DFT results

Within PBE, Mg2Sn2GeO8 (C2/m, No. 12) is found to have a directionally averaged hole effective mass (harmonic mean) of 2.721 m_0.

Si3Ge2Sn (Imm2, No. 44) was studied in B3PW91, where its theoretical band gap E_g equals 1.17 eV.